Computed values

With ωB97X-D3(BJ), we obtain for gaseous AgMe (name: methylsilver) a d(Ag–C) of 2.091 Å.

Calculations on the Ag_Cu-C_i pair in Cu (Fm-3m) (108-site supercell) with r2SCAN yield a distance between the silver and carbon atoms in the most energetically favorable arrangement found of 3.06 Å.